Calculated properties

According to HSE06 hybrid DFT, TiSiO₄ [Pmma] (+2.25% biaxial strain in the (001) plane) has a computed electronic band gap of 4.82 eV.

At the GGA-PBEsol level, Fe2CoPd [Cmmm] (+1% biaxial strain in the (010) plane) shows a net magnetic moment μ of 1.86 μB per atom.

At the GGA-PBEsol level, MoP2 [Cmc21] (+3% shear strain between [100] and [010]) shows a DOS near EF (about ±0.2 eV) of 0.166 states/eV per atom, a ΔE vs. the undeformed cell of 5.188 meV atom⁻¹ and a shear stress of 3.845 GPa.

According to PET-OMAD-S (machine-learned potential), potassium zinc bismuth arsenide (K₄ZnBiAs) [R3m] (+1% biaxial strain in the (10-10) plane) has a min. optical phonon freq. at Γ (imag. as negative) of 23.93 cm⁻¹.

According to GGA-PBE, barium tantalum oxide (BaTaO₃) [Pm3̄m] (+3% biaxial strain in the (111) plane) has a DOS near EF (about ±0.2 eV) of 0.257 states/eV per atom, a ΔE vs. the undeformed cell of 20.15 meV atom⁻¹ and an average in-plane stress (σxx + σyy)/2 (tensile > 0) of 7.949 GPa.

At the r2SCAN meta-GGA level, half-Heusler BiNiLu (-1.5% biaxial strain in the (001) plane) (remark: without LO-TO splitting) shows a top zone-centre optical mode of 187 cm⁻¹.

According to GGA-PBEsol, yttrium scandium indium nitride (YSc₆InN₈) [C2/m] has an effective mass of electrons of 0.25 m_0.

According to GGA-PBE, PbSi₃C₂Ge₂ [Cmm2] has a mean atomic volume of 17.4 Å^3/atom.